Q: What does HISS give for interstitial oxygen near the interface between amorphous Al2O3 and the underlying amorphous InGaZn4O7 (site in a-Al2O3 at 0.1 Å from interface no. 1, bound to 2 O in the +2 state and to 2 Al plus 3 Zn in the -2 state) (remark: one site in one model; not converged with the cell's size; the same calculation in HSE06 missed its lab check)?
A: The trap energy ET − EV for the +2/0 transition, with respect to the a-InGaZn4O7 valence band is 1.06 eV.